Gd2Ti2O7 pyrochlore: calculated and measured properties

### Curie-Weiss temperature
| source | value | notes |
|---|---|---|
| experiment | -9.6 K | pyrochlore |
| experiment | -10 K | pyrochlore, magnetic susceptibility |
| experiment | -9.9 K | - |
| r2SCAN | -18 K | calculated |

### Density
| source | value | notes |
|---|---|---|
| experiment | 6660 kg/m³, or 6.66 g/cm³ | - |
| r²SCAN+U | 6.56 g/cm³ | calculated |
| HSE06 | 6.62 g/cm³ | calculated |
| r2SCAN | 6.58 g/cm³ | calculated |

### Band gap
| source | value | notes |
|---|---|---|
| experiment | 3.5 eV | cubic pyrochlore |
| r²SCAN+U | 3.33 eV | calculated |
| HSE06 | 4.42 eV | calculated |
| r2SCAN | 3.18 eV | calculated |